Computed values

Within vdW-DF2, SnC (P6₃mc, no. 186) is found to have a calculated band gap E_g of 1.14 eV.